First-principles data

[r2SCAN+rVV10] SiO₂–ZnO–ZrO₂ glass (53 mol% SiO₂, 31 mol% ZnO, 16 mol% ZrO₂) (remark: a learned potential made the glass): density = 3.509 g/cm³, Young's modulus = 74.135 GPa, mean coordination of the cations = 4.296, mean bond length = 1.830 Å, formation energy = -2.736 eV/atom
[r2SCAN+rVV10] amorphous Ta64Ti36 oxide (remark: a learned potential made the glass): density = 6.571 g/cm³, Young's modulus = 98.317 GPa, mean coordination of the cations = 5.674, mean bond length = 1.956 Å, formation energy = -3.100 eV/atom